Within MACE-MPA-0 (machine-learned potential), NiGe₂ (Fm-3m) (remark: without LO-TO splitting) is found to have a highest phonon wavenumber at q = 0 (without LO–TO splitting) of 192 1/cm. RuCo2Ni (R3m) was studied in PET-OMat-S (machine-learned potential) (remark: without LO-TO splitting), where its highest phonon wavenumber at q = 0 (without LO–TO splitting) equals 260 1/cm. Within DFT-PBEsol, Sr₃Ca₄Zn (P4/mmm) (remark: without LO-TO splitting) is found to have a highest phonon wavenumber at q = 0 (without LO–TO splitting) of 178 1/cm. Within DFT-PBEsol, ordered Mg₀.₅Cd₀.₅Se₀.₇₅Te₀.₂₅ (R3m) (remark: without LO-TO splitting) is found to have a highest phonon wavenumber at q = 0 (without LO–TO splitting) of 292 1/cm. ordered Mg₀.₅Zn₀.₅Zr₂ (P4/mmm) was studied in DFT-PBEsol (remark: without LO-TO splitting), where its highest phonon wavenumber at q = 0 (without LO–TO splitting) equals 221 1/cm. Within PET-MAD-S 1.6 (machine-learned potential), Ag₄Zn₃ (I4/mmm) (remark: without LO-TO splitting) is found to have a highest phonon wavenumber at q = 0 (without LO–TO splitting) of 163 1/cm. RbMgAgTe₂ (I-4m2) was studied in SevenNet-0 (machine-learned potential) (remark: without LO-TO splitting), where its highest phonon wavenumber at q = 0 (without LO–TO splitting) equals 197 1/cm. Nb₂Cu₃Al (P6₃/mmc) was studied in PET-OMat-S (machine-learned potential) (remark: without LO-TO splitting), where its highest phonon wavenumber at q = 0 (without LO–TO splitting) equals 388 1/cm. Within Stillinger-Weber (force field), Zn₆Se₅Te (P31m) (remark: without LO-TO splitting) is found to have a highest phonon wavenumber at q = 0 (without LO–TO splitting) of 331 1/cm. Ni₃Cu₂Al (P-3m1) was studied in DFT-PBEsol (remark: without LO-TO splitting), where its highest phonon wavenumber at q = 0 (without LO–TO splitting) equals 339 1/cm. HfSn2S2Se4 (C2/m) was studied in rVV10 (remark: without LO-TO splitting), where its highest phonon wavenumber at q = 0 (without LO–TO splitting) equals 278 1/cm. Within PET-OMAD-S (machine-learned potential), La5YSb6 (C2/m) (remark: without LO-TO splitting) is found to have a highest phonon wavenumber at q = 0 (without LO–TO splitting) of 134 1/cm.